{"compound": "gas-phase reaction Ge(NMe2)4 + H2O → Ge(NMe2)3(OH) + HNMe2", "method": "ωB97M-V//PBE0-D3(BJ)", "remark": "not checked against measurements", "298 K reaction enthalpy [kJ mol⁻¹]": -20.4, "ΔG_rxn at 298 K and 1 bar [kJ mol⁻¹]": -35, "ΔG_rxn at 500 K and 1 bar [kJ mol⁻¹]": -46, "ΔG_rxn at 700 K and 1 bar [kJ mol⁻¹]": -56}
{"compound": "gas-phase reaction Co(EtCp)2 + H2O → Co(EtCp)(OH) + EtCpH", "method": "ωB97M-V//PBE0-D3(BJ)", "remark": "not checked against measurements; a ground state's spin is unsure", "298 K reaction enthalpy [kJ mol⁻¹]": 96.5, "ΔG_rxn at 298 K and 1 bar [kJ mol⁻¹]": 74, "ΔG_rxn at 500 K and 1 bar [kJ mol⁻¹]": 59, "ΔG_rxn at 700 K and 1 bar [kJ mol⁻¹]": 45}
{"compound": "gas-phase reaction ZnMe(iBu) → ZnHMe + Me2C=CH2", "method": "CCSD(T)//PBE0-D3(BJ)", "remark": "not checked against measurements", "298 K reaction enthalpy [kJ mol⁻¹]": 97.4}
{"compound": "the gas-phase reaction WF6 + H2O → WF5(OH) + HF", "method": "ωB97M-V//PBE0-D3(BJ)", "remark": "not checked against measurements", "298 K reaction enthalpy [kJ mol⁻¹]": 18.3, "ΔG_rxn at 298 K and 1 bar [kJ mol⁻¹]": 12, "ΔG_rxn at 500 K and 1 bar [kJ mol⁻¹]": 7, "ΔG_rxn at 700 K and 1 bar [kJ mol⁻¹]": 2}
{"compound": "gas-phase reaction SeF2 + NH3 → SeF(NH2) + HF", "method": "ωB97M(2)//PBE0-D3(BJ)", "remark": "not checked against measurements", "298 K reaction enthalpy [kJ mol⁻¹]": -51.4}
{"compound": "gas-phase reaction AlH2(OEt) → AlH2(OH) + C2H4", "method": "PBE0-D3(BJ)", "remark": "not checked against measurements", "298 K reaction enthalpy [kJ mol⁻¹]": 65.0, "entropy of reaction, ΔS_rxn (T = 298 K, P = 1 bar) [J/(mol K)]": 143}
{"compound": "vapor-phase conversion of GaF3 and Al(C2H5)3 into Ga(C2H5)F2 and Al(C2H5)2F by exchange of ligands", "method": "r2SCAN-D4//ωB97X-D3(BJ)", "remark": "not checked against measurements", "ΔH_r(T = 298 K) [kJ mol⁻¹]": -146.6}
{"compound": "gas-phase reaction cyclo[C(CH2CH3)(SiCl3)CHCHCHCH] → EtCp + SiCl3", "method": "PBE0-D3(BJ)", "remark": "not checked against measurements", "ΔH_r(T = 298 K) [kJ mol⁻¹]": 282.6, "ΔS_reaction (T = 298 K, P = 1 bar) [J/(mol K)]": 201}
{"compound": "gas-phase reaction HiPr-amd → CH3CH(CH3)NHC(CH3)NH + CH3CHCH2", "system": "HiPr-amd: N,N'-diisopropylacetamidine", "method": "ωB97M(2)//PBE0-D3(BJ)", "remark": "not checked against measurements", "ΔH_r(T = 298 K) [kJ mol⁻¹]": 76.5}
{"compound": "the gas-phase reaction cyclo[CH(SiCl3)CHCHCHCH] → Cp + SiCl3", "method": "optB88-vdW//PBE0-D3(BJ)", "remark": "not checked against measurements", "ΔH_r(T = 298 K) [kJ mol⁻¹]": 286.6}
{"compound": "gas-phase reaction BCl2(OMe) → BHCl2 + HCHO", "method": "CCSD(T)//PBE0-D3(BJ)", "remark": "not checked against measurements", "298 K reaction enthalpy [kJ mol⁻¹]": 219.5}
{"compound": "gas-phase reaction TiCl3(NHiPr) → TiHCl3 + HN=CMe2", "method": "ωB97M-V//PBE0-D3(BJ)", "remark": "not checked against measurements", "298 K reaction enthalpy [kJ mol⁻¹]": 204.3, "ΔG_rxn at 298 K and 1 bar [kJ mol⁻¹]": 152, "ΔG_rxn at 500 K and 1 bar [kJ mol⁻¹]": 114, "ΔG_rxn at 700 K and 1 bar [kJ mol⁻¹]": 76}
{"compound": "gas-phase reaction Al(N(CH3)2)Cl2 → AlCl2 + N(CH3)2", "method": "PBE0-D3(BJ)", "remark": "not checked against measurements", "ΔH_r(T = 298 K) [kJ mol⁻¹]": 368.1, "ΔS_reaction (T = 298 K, P = 1 bar) [J/(mol K)]": 190}
{"compound": "gas-phase reaction Ru(C2H5)Cp(CO)2 → RuCp(CO)2 + C2H5", "method": "RPBE//PBE0-D3(BJ)", "remark": "not checked against measurements", "ΔH_r(T = 298 K) [kJ mol⁻¹]": 172.4}
{"compound": "gas-phase conversion of In(CH3)3 to In(HCOO)(CH3)2 via protonolysis by HCOOH with release of CH4", "method": "PW6B95-D3(BJ)//ωB97X-D3(BJ)", "ΔH_r(T = 298 K) [kJ mol⁻¹]": -165.3}
{"compound": "the gas-phase reaction ZrCp(NMe2)3 + NH3 → ZrCp(NH2)(NMe2)2 + HNMe2", "method": "r2SCAN-D4//PBE0-D3(BJ)", "remark": "not checked against measurements", "298 K reaction enthalpy [kJ mol⁻¹]": 2.9}
{"compound": "gas-phase reaction cyclo[C(CH(CH3)2)CH2CH2C(CH3)CHCH] → cyclo[C(C(CH3)2)CH2CHC(CH3)CHCH] + H2", "method": "RPBE//PBE0-D3(BJ)", "remark": "not checked against measurements", "ΔH_r(T = 298 K) [kJ mol⁻¹]": 73.1}
{"compound": "gas-phase conversion of IrCl(CO)3 to Ir(HCOO)(CO)3 via protonolysis by HCOOH with release of HCl", "method": "PW6B95-D3(BJ)//ωB97X-D3(BJ)", "remark": "the same calculation in ωB97M-V missed its lab check on transition metals' reaction enthalpies", "ΔH_r(T = 298 K) [kJ mol⁻¹]": 43.5}
{"compound": "gas-phase reaction TeHPh → Te + C6H6", "method": "ωB97M-V//PBE0-D3(BJ)", "remark": "not checked against measurements; spin-orbit coupling is treated only roughly", "298 K reaction enthalpy [kJ mol⁻¹]": 61.2, "ΔG_rxn at 298 K and 1 bar [kJ mol⁻¹]": 33, "ΔG_rxn at 500 K and 1 bar [kJ mol⁻¹]": 14, "ΔG_rxn at 700 K and 1 bar [kJ mol⁻¹]": -5}
{"compound": "gas-phase reaction AlH2Cl → AlH + HCl", "method": "optB88-vdW//PBE0-D3(BJ)", "remark": "the same calculation in ωB97M-V missed its lab check", "ΔH_r(T = 298 K) [kJ mol⁻¹]": 268.8}
{"compound": "gas-phase reaction In(acac) + H2O → In(OH) + Hacac", "system": "acac: acetylacetonato", "method": "ωB97M-V//PBE0-D3(BJ)", "remark": "not checked against measurements", "298 K reaction enthalpy [kJ mol⁻¹]": 72.9, "ΔG_rxn at 298 K and 1 bar [kJ mol⁻¹]": 65, "ΔG_rxn at 500 K and 1 bar [kJ mol⁻¹]": 58, "ΔG_rxn at 700 K and 1 bar [kJ mol⁻¹]": 52}
{"compound": "gas-phase reaction InBr3 + H2O → InBr2(OH) + HBr", "method": "CCSD(T)//PBE0-D3(BJ)", "remark": "not checked against measurements", "298 K reaction enthalpy [kJ mol⁻¹]": 97.8}
{"compound": "the gas-phase reaction GeH3(OEt) → GeH4 + MeCHO", "method": "PBE0-D3(BJ)", "remark": "not checked against measurements", "298 K reaction enthalpy [kJ mol⁻¹]": 83.3, "entropy of reaction, ΔS_rxn (T = 298 K, P = 1 bar) [J/(mol K)]": 144}
{"compound": "the gas-phase reaction Hhfac → CF3C(OH)CHCO + CF3", "system": "Hhfac: hexafluoroacetylacetone (enol), hfac: hexafluoroacetylacetonate", "method": "r2SCAN-D4//PBE0-D3(BJ)", "remark": "not checked against measurements", "ΔH_r(T = 298 K) [kJ mol⁻¹]": 347.5}
{"compound": "gas-phase reaction Ru(EtCp)(dmpd) + NH3 → Ru(EtCp)(NH2) + Hdmpd", "system": "dmpd: 2,4-dimethylpentadienyl", "method": "PBE0-D3(BJ)", "remark": "not checked against measurements", "298 K reaction enthalpy [kJ mol⁻¹]": 214.5, "entropy of reaction, ΔS_rxn (T = 298 K, P = 1 bar) [J/(mol K)]": 80}
{"compound": "gas-phase ligand exchange MoH2Cp2 + SiH2Cl2 → MoHCp2Cl + SiH3Cl", "method": "r2SCAN-D4//ωB97X-D3(BJ)", "remark": "not checked against measurements", "ΔH_r(T = 298 K) [kJ mol⁻¹]": 32.7}
{"compound": "gas-phase reaction HCHO → HCO + H", "method": "CCSD(T)//PBE0-D3(BJ)", "remark": "not checked against measurements", "ΔH_r(T = 298 K) [kJ mol⁻¹]": 368.1}
{"compound": "gas-phase reaction B(OiPr)3 → B(OH)(OiPr)2 + propene", "method": "PBE0-D3(BJ)", "remark": "not checked against measurements", "298 K reaction enthalpy [kJ mol⁻¹]": 70.6, "entropy of reaction, ΔS_rxn (T = 298 K, P = 1 bar) [J/(mol K)]": 193}
{"compound": "the gas-phase reaction AlCpI2 → AlCp + I2", "method": "RPBE//PBE0-D3(BJ)", "remark": "not checked against measurements", "ΔH_r(T = 298 K) [kJ mol⁻¹]": 248.4}
{"compound": "the gas-phase abstraction Ir(MeCp)(cod) + H → Ir(cyclo[CH2CH2CHCHCH2CHCHCH])(MeCp) + H2", "system": "cod: 1,5-cyclooctadiene", "method": "PBE0-D3(BJ)//ωB97X-D3(BJ)", "remark": "the same calculation in ωB97M-V missed its lab check on transition metals' reaction enthalpies", "ΔH_r(T = 298 K) [kJ mol⁻¹]": -47.2}
{"compound": "the gas-phase abstraction SiH2Cl2 + NH2 → SiHCl2 + NH3", "method": "r2SCAN-D4//ωB97X-D3(BJ)", "ΔH_r(T = 298 K) [kJ mol⁻¹]": -65.9}
{"compound": "gas-phase reaction Co(EtCp)2 + NH3 → Co(EtCp)(NH2) + EtCpH", "method": "PBE0-D3(BJ)", "remark": "not checked against measurements; a ground state's spin is unsure", "298 K reaction enthalpy [kJ mol⁻¹]": 121.1, "entropy of reaction, ΔS_rxn (T = 298 K, P = 1 bar) [J/(mol K)]": 74}